crystal & space group & observed & functional & result \\
\hline
HfZrSnO6 & P3m1 & - & DFT (PBE) & density 8.010 g/cm³; mean distance to the nearest neighbour 2.201 Å; lattice constant a 3.576 Å; lattice constant c 9.069 Å; mean distance from the Sn site to its 8 nearest neighbours 2.228 Å \\
RuCuAl & F$\bar{4}$3m & - & DFT (PBEsol) & density 7.209 g/cm³; mean distance to the nearest neighbour 2.429 Å; lattice constant a 5.610 Å; mean distance from the Ru site to its 4 nearest neighbours 2.429 Å \\
Hf$_{2}$GeO$_{6}$ & I4/mmm & - & DFT (PBEsol) & density 9.552 g/cm³; mean distance to the nearest neighbour 2.137 Å; lattice constant a 3.505 Å; lattice constant c 14.87 Å; mean distance from the Ge site to its 8 nearest neighbours 2.119 Å \\
hcp strontium & P6$_{3}$/mmc & density = 2.55 g/cm³ (hcp, 521 K, X-ray), a = 4.32, c = 7.06 Å (β (hcp), high-temperature phase) & DFT (PBEsol) & density 2.780 g/cm³; mean distance to the nearest neighbour 4.191 Å; lattice constant a 4.191 Å; lattice constant c 6.884 Å; mean distance from the Sr site to its 12 nearest neighbours 4.199 Å \\
Ba$_{2}$SnAs$_{2}$ & Cmc2$_{1}$ & - & DFT (PBEsol) & density 5.672 g/cm³; mean distance to the nearest neighbour 2.909 Å; lattice constant a 4.307 Å; lattice constant b 20.93 Å; lattice constant c 7.056 Å; mean distance from the Sn site to its 4 nearest neighbours 2.915 Å \\
Pb2ZrTiO6 & P4mm & - & DFT (PBEsol) & density 7.967 g/cm³; mean distance to the nearest neighbour 2.035 Å; lattice constant a 5.628 Å; lattice constant c 4.273 Å; shortest distance from Pb to another atom 2.518 Å \\
TaMoIr$_{3}$Co$_{3}$ & Pm & - & DFT (PBE) & density 15.88 g/cm³; mean distance to the nearest neighbour 2.601 Å; lattice constant a 5.372 Å; lattice constant b 4.290 Å; lattice constant c 5.387 Å; β of the conventional cell 119.8 ° \\
ZrMoC & P31m & - & DFT (PBEsol) & density 7.853 g/cm³; mean distance to the nearest neighbour 2.164 Å; lattice constant a 5.406 Å; lattice constant c 4.994 Å \\
Cd2SnMgSe4 & Pmm2 & - & DFT (PBE) & density 4.201 g/cm³; mean distance to the nearest neighbour 2.656 Å; lattice constant a 4.320 Å; lattice constant b 9.884 Å; lattice constant c 6.330 Å; mean distance from the Se site to its first shell of neighbours 2.725 Å \\
CoPdGeSi & Pmn21 & - & DFT (PBEsol) & density 8.119 g/cm³; mean distance to the nearest neighbour 2.340 Å; lattice constant a 3.312 Å; lattice constant b 5.433 Å; lattice constant c 6.048 Å; mean distance from the Pd site to its 10 nearest neighbours 2.606 Å \\
Ba$_{3}$WSe$_{6}$ & Fm$\bar{3}$m & - & DFT (r2SCAN) & density 5.388 g/cm³; mean distance to the nearest neighbour 2.820 Å; lattice constant a 10.97 Å; mean distance from the Se site to its first shell of neighbours 2.490 Å \\
InGaP2 & Amm2 & - & DFT (PBEsol) & density 4.518 g/cm³; mean distance to the nearest neighbour 2.410 Å; lattice constant a 8.011 Å; lattice constant b 8.000 Å; lattice constant c 11.31 Å \\